Simulation summary

When the (010) monoclinic Ga2AlP2As surface in Cm (3.9 Å film) is calculated with GGA-PBEsol, the E_vac − E_VBM is 5.60 eV.
When the (11-20) trigonal HfZrNbN3 surface in P3m1 (9.5 Å film) is calculated with r²SCAN, the average nearest-neighbor distance ⟨dNN⟩ is 2.132 Å, the extent of the slab's atomic coordinates along the surface normal is 7.972 Å and the shortest interatomic contact is 2.001 Å.
We ran LDA on a film, in (010) orientation, of Hg2ZnTe3 (about 13 Å thick ({110} on the underlying cubic axes), with S for the outermost Te) and found that its computed bandgap energy is 0.19 eV.
We ran GGA-PBE on rhombohedral Al2CTe in R3m and found that its isotropic shear modulus μ (Hill approximation) is 38.70 GPa, its VRH-averaged elastic modulus E is 95.69 GPa, its C11 is 153.5 GPa, its C12 is 31.16 GPa, its C13 is 22.27 GPa and its C33 is 99.48 GPa.
When Ga-site Al (AlGa) in hexagonal LaPt3Ga2 in P6/mmm (25% Al) is calculated with r²SCAN, the a is 5.632 Å, the cell parameter along the c axis is 3.990 Å, the avg. dopant–NN distance (6 neighbors) is 2.557 Å and the relative change in volume per atom is -0.183 %.
When an atomically thin sheet of orthorhombic InI in Cmcm (1 layer) is calculated with HSE06@PBE, the E_vac − E_VBM is 5.26 eV.
When an atomically thin sheet of pyrochroite H2MnO2 in P-3m1 (3 layers) is calculated with LDA+U (remark: not the ground state), the E_vac − E_VBM is 2.56 eV.
We ran HSE06@PBE on a sheet of Bi5SbTe9 in Cm (1 layer) and found that its computed direct band gap is 1.628 eV.
We ran GGA-PBE on neutral C in an interstitial position (C_{i}) in cubic AgPb in Pm-3m (32-atom cell, Ag-rich) and found that its ΔEf is 3.98 eV.
We ran GGA-PBEsol on trigonal CsInI2 in P-3m1 and found that its electron band mass is 0.39 mₑ.
We ran GGA-PBEsol on the (11-20) rhombohedral GeTe surface (12.7 Å film) and found that its computed direct band gap is 0.699 eV.
We ran GGA-PBEsol on Sc4In3AlN8 in Cm and found that its hole eff. mass (directional harmonic avg.) is 0.492 mₑ.
When the (100) monoclinic In2O3 surface in C2/m (19.3 Å film) is calculated with GGA-PBE, the average nearest-neighbor distance ⟨dNN⟩ is 2.089 Å, the extent of the slab's atomic coordinates along the surface normal is 17.27 Å and the shortest interatomic contact is 2.062 Å.
We ran vdW-DF-C09 on an atomically thin sheet of trigonal HfSTe in P3m1 (1 layer) and found that its computed bandgap energy is 0.00 eV.
We ran GGA-PBEsol on the (11-20) surface of Mg3HgSTe3 in P3m1 (11.1 Å film) and found that its average nearest-neighbor distance ⟨dNN⟩ is 2.625 Å, its extent of the slab's atomic coordinates along the surface normal is 9.752 Å and its shortest interatomic contact is 2.346 Å.
We ran GGA-PBEsol on a neutral Ge monovacancy (VGe) (site 2 of 2) in orthorhombic Si4CGe3 in Amm2 (32-atom cell) and found that its N(E) within ~0.4 eV of EF is 0.200 states/eV per atom.
We ran r²SCAN+rVV10 on cubic CuAu3Ag2Sn2 in Pn-3m and found that its N(E) within ~0.4 eV of EF is 0.236 states/eV per atom.
We ran PET-OMat-S (machine-learned potential) on the (100) orthorhombic Ti2PtNiSi2 surface in Pmn21 (5.6 Å film) and found that its surface energy per unit area is 2.22 J/m^2.
We ran PBE+D3(BJ) on monoclinic ordered SnTe0.5S0.5Se in P2/m and found that its E_f is -0.31 eV per atom.
When P-site S (SP) (next to 1 Al and 3 In) in trigonal In2AlP2As in P3m1 (1 in 8) is calculated with GGA-PBE (remark: doubtful), the relative change in volume per atom is 1.232 %.
When a sheet of Ga2TeSe in P-3m1 (3 layers) is calculated with PBE+D3(BJ) (remark: doubtful), the EA is 3.99 eV.
We ran PBEsol+D3 on the (11-20) rhombohedral BiSb surface in R3m (13.3 Å film) (remark: doubtful: it includes the strain energy of another functional's geometry) and found that its surface energy per unit area is 0.64 J/m^2.
We ran r²SCAN on HfTi3NbN5 in Imm2 and found that its E_f is -1.81 eV per atom.
We ran GGA-PBE on TlInP2S7 in C2 and found that its E_f is -0.37 eV per atom.